Calculated properties

polar orthorhombic Hf0.5Zr0.5O2 with Ti substituting for 12.5% of the cations, Hf14Zr14Ti4O64 SQS supercell, one configuration, matched to the polar phase's (001) plane at -2% biaxial strain, own lowest-energy orientation by r²SCAN+rVV10 → mean net Bader charge of Ti 2.36 e, mean net Bader charge of Hf 2.73 e, mean net Bader charge of Zr 2.69 e, mean net Bader charge of O -1.33 e
Ti-doped antipolar orthorhombic Pbca ZrO2 with 12.5% of the cation sites occupied by Ti, Zr28Ti4O64 SQS supercell, one configuration, matched to the polar phase's (111) plane at +2% biaxial strain, own lowest-energy orientation by r²SCAN+rVV10 → mean net Bader charge of Ti 2.35 e, mean net Bader charge of Zr 2.69 e, mean net Bader charge of O -1.32 e